At the r2SCAN+rVV10 level, the band of the torsion of OH bonded to Ga (the 2nd highest in wavenumber of 4 such; 2 modes per cell) on (0001) surface of GaN with three quarters of the outermost gallium atoms bonded to OH and the remainder to H₂O (1.0 nm² cell) (remark: the slab has an unscreened polarization field) shows an intensity-weighted average harmonic wavenumber of 524 cm^-1 and a harmonic band position after H → D exchange of 392 cm^-1.
At the GGA-PBEsol level, the (404̄3) surface of Ru (ruthenium metal) in P6₃/mmc (unreconstructed, terrace ending in a close pair of planes, vicinal to (10-11), second lowest-energy edge termination in PBEsol, whose least coordinated atom is Ru with 6 neighbours) (remark: not checked against measurements) shows a surface energy per unit area of 3.6 J/m^2.
At the PBE0-D3(BJ) on r2SCAN+rVV10 geometries level, the reaction Al-O + HCl → Al-Cl + H-O of one molecule with one Al-O bond in amorphous Al2O3 (at one 1.79 Å bond picked as typical, with the attacked Al bonded to 4 O, and the leaving O to 3 Al at angles of 125° and 134° to the bond) (remark: a learned potential made the glass; the molecule falls apart with no barrier) shows a theoretical Eg(Γ) of the product cell of 6.16 eV.
At the r²SCAN level, O trapped at a vacancy of N in TaN (tantalum mononitride) in P6̄2m (O next to 5 Ta, including the vacancy's formation, O taken from O2 gas, removed N referred to the pure element) (remark: not checked against measurements) shows a solution energy E_sol excluding zero-point energy of -0.63 eV and a dissolution energy including zero-point vibrational energy of -0.59 eV.
At the HSE06+D3(BJ)//r2SCAN+rVV10 level, a single rhodium atom supported on bare α-MoO₃(010) (unreacted with the surface) (remark: the same calculation in r2SCAN+rVV10 missed its lab check; the program warned about an electronic state) shows an adsorption energy relative to the isolated gas-phase atom (positive = exothermic) of 2.91 eV.
At the HISS level, low-density amorphous InGaZnO₄ (mass density 5.53 g/cm³) containing an O_i defect (at a site where it rests at charge 0 as a peroxide ion, with O bonded to Zn at 2.06 Å, Ga at 2.23 Å, In at 2.43 Å, and O bonded to Zn at 2.03 Å, In at 2.19 Å) (remark: a learned potential made the glass; not checked against measurements, and a related check on crystals missed; a single hole may be bound too weakly; one site in one model) shows an effective electron correlation energy (U) of 0.50 eV.
At the RPBE on rescaled r2SCAN geometries level, a free-standing 2.32 nm thick (100) film of Cu (copper) in Fm3̄m (13 atomic layers) (remark: this method missed its lab check on elements' work functions) shows an electron work function of 4.31 eV.
According to r2SCAN+rVV10, a wurtzite GaN(0001) film sandwiched between O-terminated IrO₂(101) electrodes under short-circuit conditions (8 cation planes thick, rutile IrO2 strained to fit the film, single domain) (remark: the same calculation in HSE06 missed its lab check; the electrode is strained by up to 5.6%; an interface reacted; in GaN, electron barriers came out too high and hole barriers too low) has a φBn at the interface where P points from the electrode into the film of 0.82 eV, an electron injection barrier at the electrode to which the polarization points of 1.45 eV, a hole barrier Φh at the interface with negative bound polarization charge of 1.51 eV and a hole injection barrier at the electrode to which the polarization points of 0.87 eV.
According to HSE06-D3(BJ)//r2SCAN+rVV10, the etch step (*Si)GeBr3 + H(g) → *Si• + GeHBr3(g) (H• breaking the last Ge-Si back bond, from the Ge side) on Si(111) capped by a monolayer of H, one on each topmost Si (1.15 nm² cell) (remark: not checked against measurements; its electronic state is in doubt) has an energy change from the separated reactants to the products as adsorbed, desorption not included of -0.76 eV and a ΔE_des of the gaseous product of 0.59 eV.
At the r2SCAN+SOC + a Boltzmann size-effect model level, L12 Al3Lu in Pm-3m (averaged over orientations, single crystal with fully diffuse surfaces) (remark: not checked against measurements; its bulk resistivity comes from a calculation that missed its lab check) shows a film resistivity ρ at t = 5 nm, T = 295 K of 18.8 μΩ·cm, a film resistivity ρ at t = 10 nm, T = 295 K of 13.2 μΩ·cm, a film resistivity ρ at t = 20 nm, T = 295 K of 10.1 μΩ·cm and a film resistivity ρ at t = 50 nm, T = 295 K of 8.15 μΩ·cm.
According to PBEsol on rescaled r2SCAN geometries, a free-standing 0.48 nm diameter [110] nanowire of Ag (elemental silver) in Fm3̄m (3 atoms per repeat) has a density of states at the Fermi level of 0.540 states/(eV atom).
According to RPBE + Boltzmann transport, D022 TaPd₃ (remark: the same calculation in r2SCAN missed its lab check) has an electron mean free path λ along a at 295 K, from the ρλ product and the phonon-limited resistivity of 14.5 nm, an EMFP at 295 K, ∥ c (ρλ product / phonon-limited resistivity) of 13.4 nm, a current-weighted electron mean free path along the a axis at 295 K of 15.2 nm and a c-axis electron mean free path at 295 K (current-weighted average) of 15.1 nm.